DFT results

## a free-standing (100) film of 6 cation layers cut from θ (C2/m) Al2O3, indexed on a 11.8 × 2.9 × 5.6 Å cell, 2×1 cell, with 2 H2O taken up on each face per 33 Å² cell
PBEsol on r2SCAN+rVV10 geometries results
remark: not checked against measurements
energy relative to the bulk α (corundum, R-3c) phase and free H2O at 0 K: 91.0 meV per cation
energy of the crystal that it was cut from relative to the bulk α (corundum, R-3c) phase: 94.7 meV per cation